{"formula": "dissociative electron attachment to gas-phase SnH₃(NiPr₂) yielding SnH₂(NiPr₂)⁻ + H", "xc": "ωB97M-V//ωB97X-D3(BJ)", "remark": "not checked against measurements", "thermochemical onset at 0 K [eV]": 1.14}
{"formula": "dissociative electron attachment to gas-phase InClBr₂ yielding InClBr⁻ + Br", "xc": "r²SCAN-D4//ωB97X-D3(BJ)", "remark": "not checked against measurements", "thermochemical onset at 0 K [eV]": -0.06}
{"formula": "gas-phase dissociative electron attachment e⁻ + TeCl(SMe) → TeCl⁻ + SMe", "xc": "r²SCAN-D4//ωB97X-D3(BJ)", "remark": "not checked against measurements", "thermochemical onset at 0 K [eV]": -0.03}
{"formula": "gas-phase CF₃CO⁺ production via e⁻ + CF₃COOH → CF₃CO⁺ + OH + 2e⁻", "case": "parent molecule: trifluoroacetic acid", "xc": "CCSD(T)//ωB97X-D3(BJ)", "thermochemical onset at 0 K [eV]": 13.19}